Computed values

Si0.5Ge0.5(100)-(2×1) slab with one H adsorbed on each atom of the surface dimers, reaction Si-H* + BCl3 → Si-Cl* + BHCl2, 1.22 nm² cell by r2SCAN+rVV10 (remark: this method missed its lab check on barriers; one random arrangement of the alloy) → transition-state energy relative to the adsorbed state 0.59 eV, transition-state energy relative to the separated reactants 0.30 eV
gaseous HNC, name: hydrogen isocyanide by binary-encounter-Bethe (BEB) theory on Hartree-Fock orbitals with an ωB97M-V threshold (remark: not checked against measurements) → position of the maximum in the electron ionisation cross-section 82 eV